DFT results

Compound & System & Theory & Remark & Initial-state Zn 1s core-level binding energy shift relative to the Zn average in the defect-free film [eV] & Initial-state Zn 1s core-level binding energy shift relative to the same atom in the defect-free structure [eV] \\
\hline
amorphous InGaZnO4 of low density (5.53 g/cm³) & Zn atom (bonded to 4 O; 3.46 Å from the defect) at an O vacancy holding one H (charge +1; as H on metal; the missing O was bonded to 2 In and 1 Zn; nearest metals In at 1.9 Å, In at 2.0 Å, In at 3.2 Å, Zn at 3.4 Å and In at 3.4 Å) & DFT-r2SCAN & not checked against measurements; a learned potential made the glass; includes a lasting rearrangement of the glass; without the cell's charged background, about 0.2 eV higher per unit of positive charge; with the core hole its sign may differ & 0.64 & 0.59 \\